First-principles data

formula & symmetry & lab value & functional & magnetic moment per atom [Bohr magnetons per atom] \\
\hline
tetragonal Ta$_4$FeB & P4/mcc & - & r²SCAN & 0.00 \\
orthorhombic Mn$_3$GeN & Cmcm & Mn3GeN (T4 tetragonal, I4/mcm): saturation moment per atom = 0.158 μB (approximate, extrapolated to 0 K and infinite field) & r²SCAN & 0.00 \\
monoclinic TlFeVS$_3$ & P2$_1$/m & - & r²SCAN & 0.00 \\
orthorhombic Hf$_3$Zr$_2$Mn & Cmmm & - & r²SCAN & 0.00 \\
monoclinic Rb$_3$NpF$_6$ & P2$_1$/c & - & r²SCAN & 0.40 \\
orthorhombic NaCuPtO$_4$ & Imma & - & r²SCAN & 0.00 \\
tetragonal Ba$_4$Ca$_5$ & I4/mmm & - & r²SCAN & 0.00 \\
tetragonal Co$_{14}$NiIr & P4/mmm & - & r²SCAN & 1.73 \\
monoclinic Rb$_3$Np$_2$ZrS$_6$ & C2/m & - & r2SCAN+rVV10 & 0.00 \\
cubic MnFeRuGe & F-43m & - & r²SCAN & 0.00 \\
tetragonal Fe$_4$Pt$_5$ & I4/mmm & - & r²SCAN & 1.66 \\
monoclinic Rb$_2$YPaTe$_4$ & P2/m & - & r2SCAN+rVV10 & 0.00 \\